PBE+D3(BJ) gives a 2D sheet of TaSe2 (#194) (number of layers: 4) a mean density of states in a window of roughly ±0.2 eV centred on E_F of 0.803 states/eV per atom.
GGA-PBE gives γ-LiAlO2 an orientationally averaged effective hole mass (harmonic average) of 2.579 m_e.
GGA-PBE gives Al4Hf3C6 (#166) a unit-cell edge length a of 3.322 Å and a cell parameter along the c axis of 49.01 Å.
GGA-PBE predicts that the (010) surface of InGaPAs (Pm) (10.2 Å film) has an electron affinity of 3.94 eV.
GGA-PBE predicts that MgCdTe2 (11-20) (#160) (4.6 Å slab) has a surface energy per unit area of 0.21 J/m².
PBEsol+D3 gives the (010) surface of Ga5P2As3 (Cm) (5.9 Å film) an electron affinity of 4.97 eV.
PET-OMat-S+D3(BJ) (machine-learned potential) gives InGaS2 (#187) a G_VRH of 18.11 GPa, a VRH Young's modulus of 45.76 GPa, an elastic constant C11 of 87.82 GPa, an elastic constant C12 of 26.76 GPa, an elastic constant C13 of 11.56 GPa and an elastic constant C33 of 40.77 GPa.
r²SCAN predicts that a neutral S interstitial in Cd3Hg3SSe5 (P3m1) (36-atom cell) has a maximum host-atom displacement of 1.415 Å.